Computed values

Q: What does r²SCAN+rVV10 give for RbBi3S5 (Pnma) (at 300 K)?
A: The upper cut-off frequency enclosing 50% of the integrated spectral thermal conductivity κ(ω) is 30 cm^-1 and the upper cut-off frequency enclosing 90% of the integrated spectral thermal conductivity κ(ω) is 127 cm^-1.